DFT results

Formula, Space group, Functional, Total magnetic moment per atom [μ_B/atom]
orthorhombic HgTaS2, "Pbcm, #57", rev-vdW-DF2, 0.00